| Crystal | Case | Theory | Remark | Result |
|---|---|---|---|---|
| interstitial H atom in the vicinity of the a-Al₂O₃/a-In₃GaZn₂O₈ interface | 2.8 Å into the amorphous In3GaZn2O8 from interface 1, bonded to 1 O at charge +1, bonded to 1 In + 1 Zn at charge -1 | HISS | one site in one model; its depth differs with its charge; the same calculation in HSE06 missed its lab check | defect effective U parameter centered on charge state 0 -3.78 eV |
| missing O atom near the interface of amorphous HfO₂ with amorphous InGa₃Zn₂O₈ | 0.7 Å into the amorphous InGa3Zn2O8 from interface 1, at a site bonded to 1 Ga + 1 Hf + 1 Zn | r²SCAN | one site in one model; a nearby site is lower; a lower state of another sort isn't counted; includes a wider rearrangement of the stack; not converged with the cell's size; a lower structure may be missing; the same calculation in HSE06 missed its lab check | defect effective U parameter centered on charge state +1 -1.32 eV |